InAlSe3 [No. 12] | r2SCAN+D3(BJ) | length of lattice vector a: 13.26 Å | cell parameter along the b axis: 3.853 Å | lattice parameter c: 10.43 Å | theoretical density: 4.737 g/cm³ | mean nearest-neighbour distance: 2.445 Å | conventional-cell β: 94.64 °
YNbAl4 [F-43m] | GGA-PBEsol | bulk elastic modulus: 112 GPa